First-principles data

According to time-dependent r2SCAN, Ta$_3$Pt$_4$ in I4/mmm, #139 has a main peak position of the TDDFT energy-loss function of 26.5 eV.